ScNaF4 [R-3m], on the lattice of ScCuF4 by GGA-PBE => mean nearest-neighbour distance 2.137 Å, mean distance d_avg of the 8 nearest atoms from the Na site 2.437 Å
HfTaO4 [R-3m] by revPBE (remark: doubtful: it includes the strain energy of another functional's geometry) => ΔH_f -2.62 eV/atom